Computed values

Within PBE+D3(BJ), rhombohedral LiNO3 in R3m is found to have a computed minimum direct energy gap of 2.517 eV.

orthorhombic ScTaO4 in Cmmm was studied in GW (G0W0@PBE), where its computed bandgap energy equals 3.9 eV.

Within PBEsol, cubic ordered InSe0.75S0.25 in Pm-3m (+3% uniaxial strain along [111]) is found to have a softest optical mode frequency at q = 0 (negative if unstable) of 30.99 1/cm.

A sheet of Bi2S3 (+2% biaxial strain in its plane) was studied in SCAN, where its electron affinity equals 4.7 eV.